MgZnAlO5B (space group Pbam)
functional: r2SCAN meta-GGA
volume: 9 Å³ per atom